With r2SCAN+rVV10, we obtain for HgNdCsSe$_{3}$ (space group Cmcm) an effective electron mass in the c direction of 0.25 m0, a m$_{e}$* along a of 0.25 m0 and an electron mass parallel to the b-axis of 0.44 m0. Calculations on LaAg5S4 (space group C2/m) with DFT-r2SCAN yield a conduction-band effective mass at 2° from the c axis of 0.12 m0, an electron mass parallel to the b-axis of 0.19 m0 and an electron effective mass at 2° from the normal to the bc plane of 0.21 m0. With r2SCAN+rVV10, we obtain for AgC4N3 (space group Ima2) a m$_{e}$* along a of 3.7 m0, an effective electron mass in the c direction of 11 m0 and an electron mass parallel to the b-axis of 19 m0. Calculations on CoFrO$_{2}$ (space group Cmcm) with r2SCAN+U yield an effective electron mass in the c direction of 0.71 m0 and a m$_{e}$* along a of 6.5 m0. With r2SCAN+rVV10, we obtain for Sn$_{2}$BaP$_{2}$ (space group P4$_{2}$mc) a m$_{n}$* parallel to the (001) plane of 0.31 m0 and an effective electron mass in the c direction of 1.3 m0. Calculations on ordered PtSe$_{0.25}$S$_{0.75}$ (space group P$\bar{4}$m2) with DFT-r2SCAN yield a m$_{n}$* parallel to the (001) plane of 1.0 m0 and an effective electron mass in the c direction of 0.86 m0. Calculations on SnGe$_{2}$As$_{3}$ (space group C2/m) with r2SCAN+rVV10 yield an electron effective mass at 12° from the normal to the bc plane of 0.082 m0, an electron mass parallel to the b-axis of 0.10 m0 and a conduction-band effective mass at 12° from the c axis of 0.24 m0. Calculations on BaO$_{2}$ (space group P2$_{1}$/c) with DFT-r2SCAN yield an effective electron mass in the c direction of 2.8 m0, an electron mass parallel to the b-axis of 3.5 m0 and an electron effective mass perpendicular to the bc plane of 17 m0. Calculations on BaCoC$_{2}$O$_{6}$ (space group P$\bar{1}$) with r2SCAN+U yield a m$_{e}$* along a of 40 m0. With DFT-r2SCAN, we obtain for KIF$_{2}$ (space group R$\bar{3}$m) a m$_{n}$* parallel to the (001) plane of 1.2 m0 and an effective electron mass in the c direction of 0.56 m0. With r2SCAN+rVV10, we obtain for ThCu$_{2}$Tl$_{2}$Te$_{4}$ (space group C2/m) a conduction-band effective mass at 7° from the c axis of 0.35 m0, an electron mass parallel to the b-axis of 0.51 m0 and an electron effective mass at 7° from the normal to the bc plane of 2.8 m0. Calculations on Li4SeS (space group P4/mmm) with DFT-r2SCAN yield a m$_{n}$* parallel to the (001) plane of 0.45 m0 and an effective electron mass in the c direction of 0.31 m0. With r2SCAN+rVV10, we obtain for U$_{2}$LaRb$_{3}$Te$_{6}$ (space group C2/m) an electron mass parallel to the b-axis of 0.47 m0, a m$_{e}$* (2° from [100]) of 0.51 m0 and an electron m* at 2° relative to the a–b plane normal of 0.70 m0. With r2SCAN+rVV10, we obtain for Tc$_{2}$ZnO$_{8}$ (space group P$\bar{3}$m1) a m$_{n}$* parallel to the (001) plane of 5.2 m0 and an effective electron mass in the c direction of 3.9 m0. Calculations on Pt$_{4}$Ti$_{3}$As$_{4}$ (space group I$\bar{4}$2m) with DFT-r2SCAN yield a m$_{n}$* parallel to the (001) plane of 0.80 m0 and an effective electron mass in the c direction of 0.84 m0. With DFT-r2SCAN, we obtain for NpScO$_{4}$ (space group Cmmm) an effective electron mass in the c direction of 10 m0. Calculations on GaAsSeS3 (space group P1) with r2SCAN+rVV10 yield an electron m* at 19° relative to the a–b plane normal of 0.59 m0, a m$_{e}$* (12° from [100]) of 0.76 m0 and a m$_{e}$* at 17° from b of 0.86 m0. Calculations on PtI$_{2}$Cl$_{2}$ (space group Cmmm) with r2SCAN+rVV10 yield an effective electron mass in the c direction of 0.34 m0, a m$_{e}$* along a of 0.54 m0 and an electron mass parallel to the b-axis of 0.55 m0. With r2SCAN+rVV10, we obtain for UOBr3 (space group C2/m) an electron mass parallel to the b-axis of 3.1 m0. With DFT-r2SCAN, we obtain for La$_{2}$SrGeN$_{4}$ (space group Cmcm) a m$_{e}$* along a of 0.23 m0, an effective electron mass in the c direction of 0.68 m0 and an electron mass parallel to the b-axis of 1.1 m0. Calculations on TlRb$_{4}$Cl$_{5}$ (space group I4/m) with r2SCAN+rVV10 yield an effective electron mass in the c direction of 0.25 m0. Calculations on VMgCl$_{4}$ (space group P2/m) with r2SCAN+U+rVV10 yield an electron mass parallel to the b-axis of 2.6 m0, a m$_{e}$* (4° from [100]) of 33 m0 and an electron m* at 4° relative to the a–b plane normal of 41 m0. With r2SCAN+rVV10, we obtain for Ba$_{6}$Si$_{2}$HBr$_{3}$ (space group C2/m) a m$_{e}$* (13° from [100]) of 0.47 m0, an electron m* at 13° relative to the a–b plane normal of 0.49 m0 and an electron mass parallel to the b-axis of 0.53 m0. With r2SCAN+rVV10, we obtain for AuAgCs$_{4}$As$_{2}$ (space group C2/m) a m$_{e}$* (6° from [101]) of 0.34 m0, a m$_{e}$* (19° from [10$\bar{1}$]) of 0.36 m0 and an electron mass parallel to the b-axis of 0.53 m0.